Calculated properties

Ba2OSe (space group No. 122) by r²SCAN+rVV10 → average Bader volume of Ba 28.3 Å^3, average Bader volume of O 19.2 Å^3, average Bader volume of Se 42.4 Å^3
Ba6RhPt2Ag (space group R3) by DFT-r2SCAN → density of electronic states at εF 0.60 per eV per atom